DFT results

Calculations on AgSn₂ in Fm3̄m with r²SCAN+SOC yield a theoretical band gap of 0.00 eV.
Calculations on SrRuSi₃ in I4mm with PET-OMat-S (machine-learned potential) yield a frequency of the lowest Γ-point optical mode (negative values denote imaginary frequencies) of 138.0 cm-1.
Calculations on LiY2AuO2Te2 in P-4m2 (+2.4% uniaxial strain along [100]) with DFT (PBEsol) yield a volume per atom of 19.3 A^3/atom.
With HSE06 hybrid DFT, we obtain for Y₃PdAg₂ in P3̄m1 a volume per atom of 23.3 A^3/atom.